First-principles data

When the F primary knock-on atom (PKA) in aluminium trifluoride (α-AlF3 structure, struck atom bonded to 2 Al, 176-atom cell, T = 0 K, recoil about 3° off [0001] and 54° off the nearest bond vector, passing 0.8 Å from the F atom 4.1 Å ahead, one 15.7 eV recoil run) is calculated with r2SCAN molecular dynamics, the kinetic energy of the primary knock-on atom at 31.26 fs is 1.88 eV, the kinetic energy of the primary knock-on atom at 46.49 fs is 0.27 eV, the kinetic energy of the primary knock-on atom at 69.68 fs is 0.36 eV, the kinetic energy of the primary knock-on atom at 103.62 fs is 0.65 eV and the kinetic energy of the primary knock-on atom at 152.16 fs is 0.54 eV.

We ran r2SCAN molecular dynamics on a recoiling Ga atom in GaP (space group F-43m) (bonded to 4 P, 144-atom cell at 0 K, kicked along [0.27 -0.77 1], 48° from pointing at a bonded neighbour, on a line that passes 0.9 Å from the Ga atom 3.8 Å ahead, one trajectory after a recoil of 13.1 eV) and found that its kinetic energy of the primary knock-on atom at 60.68 fs is 2.45 eV, its kinetic energy of the primary knock-on atom at 90.62 fs is 0.91 eV, its kinetic energy of the primary knock-on atom at 132.36 fs is 0.24 eV, its kinetic energy of the primary knock-on atom at 194.98 fs is 0.05 eV, its kinetic energy of the primary knock-on atom at 294.11 fs is 0.03 eV and its kinetic energy of the primary knock-on atom at 434.98 fs is 0.11 eV.